Calculated properties

Crystal & Space group & System & Functional & Remark & Result \\
\hline
trigonal La$_3$FeAl$_3$Si$_2$ & P31m & neutral missing La atom (VLa), 27-atom simulation cell & DFT (r2SCAN) & - & average DOS within approximately ±0.4 eV of the Fermi level 0.460 states/eV per atom; spin polarization near the Fermi level 0.00 %; total spin moment m$_s$ of the cell 6.749 Bohr magnetons; largest atomic spin magnetic moment 2.659 Bohr magnetons \\
Pd2Te3 & R-3c & - & HSE12s & - & average DOS within approximately ±0.4 eV of the Fermi level 0.446 states/eV per atom \\
orthorhombic Ti$_3$MoAlCo & Amm2 & - & DFT (PBEsol) & - & average DOS within approximately ±0.4 eV of the Fermi level 0.797 states/eV per atom; spin polarization near the Fermi level 4.04 %; largest atomic spin magnetic moment 0.491 Bohr magnetons; excess enthalpy over a mechanical mixture of Cmmm Ti$_3$MoAl$_2$ and Cmmm Ti$_3$MoCo$_2$ 46.46 meV atom⁻¹ \\
LuHf2In5 & Cmmm & - & DFT (PBEsol) & - & average DOS within approximately ±0.4 eV of the Fermi level 0.608 states/eV per atom; Voigt–Reuss–Hill shear modulus 39.10 GPa; Hill-averaged Young's modulus 101.7 GPa; Γ-point frequency of the computational cell's topmost phonon branch 164.1 cm^-1; excess enthalpy over a mechanical mixture of Cmmm Lu$_3$In$_5$ and Cmmm Hf$_3$In$_5$ 58.10 meV atom⁻¹; Voigt-Reuss-Hill Poisson ratio ν$_{VRH}$ 0.300 \\
orthorhombic CoNiAgCu & Pmm2 & - & DFT (PBEsol) & - & average DOS within approximately ±0.4 eV of the Fermi level 1.094 states/eV per atom; spin polarization near the Fermi level -63.83 %; largest atomic spin magnetic moment 1.720 Bohr magnetons \\
tetragonal GaGe$_2$Sb & I-42d & - & r²SCAN+SOC & - & average DOS within approximately ±0.4 eV of the Fermi level 0.045 states/eV per atom \\
hexagonal Zr$_3$InN$_2$ & P6$_3$/mmc & neutral missing N atom (VN), 36-atom simulation cell & hybrid DFT (HSE06) & - & average DOS within approximately ±0.4 eV of the Fermi level 0.389 states/eV per atom \\
Ni3Sn-type Ti$_3$In & - & Mn substitutional on Ti (MnTi), 1 of 18 replaced & DFT (r2SCAN) & doubtful: the cells may be in different spin or electronic states, so their differences needn't come from the stated change & average DOS within approximately ±0.4 eV of the Fermi level 0.903 states/eV per atom \\